Simulation summary

formula; symmetry; case; functional; remark; result; expt.
NaCl-type hafnium(IV) carbide; -; (001) slab, 20.7 Å film; DFT-PBE; -; surface energy 1.90 J m⁻²; HfC (phase not stated): mean surface energy 1.825 J/m² (1773 K, multiphase equilibrium)
Pb3S2Se; I4/mmm; I substituting for S, 1 in 10; AM05; -; "computed width of the largest electronic gap close to EF 0.302 eV; computed gap between the highest occupied and lowest unoccupied levels 0.000 eV"; -
NaLi4ReO6 (sodium lithium rhenium oxide); C2, no. 5; -; DFT-PBEsol; -; "mean Na–neighbor distance (4 nearest neighbors) 2.226 angstrom; mean Li–neighbor distance (4 nearest neighbors) 2.080 angstrom"; -
Hg2AsI; R3m, no. 160; -; PET-OMAD-S (machine-learned potential); -; mean atomic volume 33.2 Å3/atom; -
CsLiS (cesium lithium sulfide); P63/mmc, no. 194; (11-20) slab, 4.3 Å film; DFT-r2SCAN; -; computed energy gap 2.56 eV; -
Mn-Ga compound Mn3Ga; P63/mmc, no. 194; (0001) slab, 8.1 Å film; DFT (LDA); -; "DOS near EF (about ±0.2 eV) 1.296 states/eV per atom; spin polarisation of the electronic states near the Fermi level 10.58 %; largest on-site spin moment 0.450 μB"; -
CdZn2SeTe2; P3m1, no. 156; (11-20) slab, 4.3 Å film; DFT-HSE06; -; computed energy gap 3.14 eV; -
PbGeBr2I2; P2/m; sheet, 3 layers; HSE03; -; ionization energy 6.77 eV; -
cotunnite-type calcium dihydride; -; Bi incorporated on the Ca sublattice (Bi_{Ca}), 1 in 8; DFT-r2SCAN; doubtful: it includes the strain energy of another functional's geometry; ΔE_sub 5.06 eV; -
Sc2Ge2Te5; P-3m1; neutral Te vacancy (next to 3 Sc), 36-atom cell, from the pure elements; DFT (LDA); doubtful: it includes the strain energy of another functional's geometry; ΔEf 3.56 eV; -
GeSi7; Cmm2, no. 35; (010) slab, 14.2 Å film, hydrogen-capped; DFT-PBEsol; -; ionization energy 4.43 eV; -
MgBi2O6; P42/mnm; (100) surface, 9.7 Å film; DFT-PBEsol; -; electron affinity (EA) 7.19 eV; -
wurtzite carborundum; -; (10-10) slab, 13.3 Å film, hydrogen-capped; HSE06@PBE; -; ionization energy 5.53 eV; -
HfZrCN; R3m, no. 160; neutral vacancy on the N sublattice (V_{N}), 28-atom cell; DFT-PBEsol; doubtful: the average over energy may be far from the value at the Fermi level itself, and can even change the other way; DOS near EF (about ±0.4 eV) 0.227 states/eV per atom; -
TaVNb2O10; Cm; -; MACE-MPA-0+D3(BJ) (machine-learned potential); -; mean atomic volume 13.7 Å3/atom; -
BeZnO2 (beryllium zinc oxide); I-42d, no. 122; (110) slab, 7.6 Å film; DFT-PBE; -; surface energy 1.03 J m⁻²; -
NiSb2; Pnnm; neutral Sb interstitial, 24-atom cell; DFT-r2SCAN; -; DOS near EF (about ±0.4 eV) 0.419 states/eV per atom; -
Mg3ZnO4; Pm-3m; -; DFT-PBEsol; -; formation energy per atom -2.42 eV/atom; -
TiSn2Se6; C2/m; sheet, 2 layers; r2SCAN+rVV10; -; DOS near EF (about ±0.2 eV) 0.150 states/eV per atom; -
silicon(IV) oxide; P1, no. 1; neutral O self-interstitial (O_{i}), 24-atom cell; HSE06@PBE; -; "computed width of the largest electronic gap close to EF 7.127 eV; computed gap between the highest occupied and lowest unoccupied levels 7.127 eV"; undoped SiO2 (phase not stated): band gap 9.0 eV (indirect)
La2C2IBr; -; neutral Br-on-I antisite (Br_{I}) in a sheet, 24-atom cell; DFT (LDA); -; DOS near EF (about ±0.4 eV) 0.247 states/eV per atom; -
Ni2TlS2; I4/mmm; (101) surface, 10.7 Å film; DFT (LDA); -; DOS near EF (about ±0.2 eV) 0.907 states/eV per atom; -
Na3Ag2Cl5 (sodium silver chloride); Immm, no. 71; (010) slab, 8.3 Å film; DFT-PBE; -; electron affinity (EA) 2.98 eV; -
Sn2ZrPtS4Se4; -; neutral Sn-on-Se antisite (Sn_{Se}) (next to 1 Pt and 2 Sn) in a sheet, 36-atom cell; DFT-PBEsol; doubtful; ionization energy 5.73 eV; -
ScGaN2 (scandium gallium nitride); Fd-3m, no. 227; (001) slab, 6.5 Å film; DFT-PBEsol; -; surface energy 1.07 J m⁻²; -
lead zirconate titanate 50/50; Amm2, no. 38; -; DFT-PBE; -; "arithmetic mean of the Voigt and Reuss shear moduli 24.40 GPa; modulus of elasticity (Hill average) 64.45 GPa; ν (Hill average) 0.321; aggregate compressional wave velocity VP 3.518 km/s; speed of sound (shear waves, polycrystal) 1.807 km/s"; PbZr0.5Ti0.5O3 (alloy): shear modulus 30 GPa (ceramic, sample possibly porous)
HfSSe; P3m1, no. 156; ultrathin sheet, 1 layer; PBE+D3(BJ); -; electron affinity (EA) 4.98 eV; -
Bi5SbTe9; Cm; sheet, 2 layers; DFT (LDA); -; electron affinity (EA) 4.58 eV; -
Mg2CdHg2S5 (magnesium cadmium mercury sulfide); I-4m2, no. 119; (100) slab, 8.2 Å film; PBE+D3; doubtful: the cells may differ in a second way, such as a distortion that only some of them made, so their differences needn't come from the stated change; computed Eg^dir 1.649 eV; -
TaReS2Te2; Imm2, no. 44; (110) slab, 15.3 Å film; DFT-PBEsol; -; DOS near EF (about ±0.2 eV) 0.460 states/eV per atom; -
Ni-Cu-Al compound NiCuAl; Cm, no. 8; (010) slab, 4.1 Å film; EAM (force field); -; surface energy 1.66 J m⁻²; -
B2 MnZn; Pm-3m; Cd substituting for Zn, 1 in 16; DFT-PBE; -; "DOS near EF (about ±0.4 eV) 0.604 states/eV per atom; total spin magnetic moment of the cell 0.000 μB; largest on-site spin moment 3.291 μB"; -